With r²SCAN+rVV10, we obtain for the reaction Ge-H* + SiH3Cl → Ge-Cl* + SiH4 on H/Ge(100)-(2×1) at one H per dimer atom (1.28 nm² of surface per supercell) a d(Ge–Cl) of the new bond in the product of 2.19 angstrom.
Calculations on the etch step (*Si)2(*SiCl)GeCl + HCl(g) → (*Si)2GeCl2 + *SiHCl (HCl breaking the Ge-Si dimer bond) on Si0.5Ge0.5(100) 2×1 with a single Cl bonded to each dimer atom (initial bond lengths at one Ge site: Ge–Cl 2.16 Å, Ge–Si 2.40, 2.41, 2.46 Å, cell area 1.22 nm²) with r²SCAN+rVV10 (remark: one random arrangement of the alloy) yield a bond length of the newly formed Ge–Cl bond in the product state of 2.17 angstrom and a bond length of the newly formed Si–H bond in the product state of 1.49 angstrom.